DFT results

VTiSi4 (F222), (110) slab, 6.0 Å thick film
functional: rMS-RPBEl
remark: doubtful: it includes the strain energy of another functional's geometry
surface energy σ: 2.4 J/m2

ThRuSi3 (I4mm), (100) slab, 6.3 Å thick film
functional: r²SCAN
surface energy σ: 1.5 J/m2

AgOF (C2/m), (010) slab, 7.2 Å thick film
functional: r²SCAN+D3(BJ)
remark: doubtful: the cell's symmetry or starting geometry may have kept it from a lower structure
surface energy σ: 0.4 J/m2

In3Ga2As3Sb2 (Imm2), (010) slab, 8.7 Å thick film
functional: r²SCAN+D3(BJ)
remark: doubtful: it includes the strain energy of another functional's geometry
surface energy σ: 0.6 J/m2

Zr6CN2 (P-31m), (10-10) slab, 14.7 Å thick film
functional: SOGGA
remark: doubtful: it includes the strain energy of another functional's geometry
surface energy σ: 2.2 J/m2

Ru2Co2NiSi10 (C2/m), (110) slab, 9.1 Å thick film
functional: PBEsol
surface energy σ: 1.9 J/m2

Y6MoSb2 (P-62m), (10-10) slab, 14.0 Å thick film
functional: r²SCAN
surface energy σ: 0.9 J/m2

PtCu3 (R-3m), (11-20) surface, 4.0 Å film
functional: MEAM (force field)
surface energy σ: 1.6 J/m2

WTi2SiC4 (P3m1), (11-20) slab, 4.8 Å thick film
functional: SOGGA
remark: doubtful: it includes the strain energy of another functional's geometry
surface energy σ: 2.1 J/m2

Ta6CrRu (I4/mmm), (100) slab, 8.9 Å thick film
functional: PBEsol
surface energy σ: 2.9 J/m2

FePd2Cu (P4/mmm), (110) slab, 7.7 Å thick film
functional: PBEsol
surface energy σ: 2.0 J/m2

Sc2Ag3 (I4/mmm), (110) surface, 4.9 Å film
functional: LDA
remark: doubtful: it includes the strain energy of another functional's geometry
surface energy σ: 1.3 J/m2

Ni3Fe (P4/nmm), (100) surface, 4.9 Å film
functional: PBEsol
surface energy σ: 2.8 J/m2

sodium bismuthide (P-3c1), (10-10) slab, 13.5 Å thick film
functional: HSE12s+SOC
remark: doubtful: it includes the strain energy of another functional's geometry
surface energy σ: 0.4 J/m2

WRu3CoSi5 (P4mm), (110) slab, 6.2 Å thick film
functional: PET-OMat-S (machine-learned potential)
surface energy σ: 1.3 J/m2

NaIO3 (Pnma), (100) surface, 9.6 Å film
functional: HSE06
surface energy σ: 0.3 J/m2

MgYNi2Ga2 (P-3m1), (10-10) surface, 10.8 Å film
functional: PBEsol
surface energy σ: 1.9 J/m2

Ca3Ag2Zn (P4/mmm), (110) slab, 10.2 Å thick film
functional: PBEsol
surface energy σ: 0.7 J/m2

UCu2P2 (P-3m1), (11-20) slab, 5.8 Å thick film
functional: PBEsol
remark: doubtful
surface energy σ: 1.5 J/m2

BaAg3In (I4mm), (100) slab, 7.5 Å thick film
functional: HSE06
remark: doubtful: it includes the strain energy of another functional's geometry
surface energy σ: 0.6 J/m2

K2CaSn2S4 (C2/m), (010) surface, 4.0 Å film
functional: HSE06
surface energy σ: 0.3 J/m2

Pt3Ni4 (Immm), (010) slab, 5.4 Å thick film
functional: MACE-MPA-0 (machine-learned potential)
surface energy σ: 2.1 J/m2

CsEuS2 (R-3m), (11-20) slab, 8.3 Å thick film
functional: MACE-MPA-0 (machine-learned potential)
surface energy σ: 0.5 J/m2

La3AgAl3Ge2 (P-62m), (10-10) slab, 6.3 Å thick film
functional: SevenNet-0 (machine-learned potential)
surface energy σ: 0.8 J/m2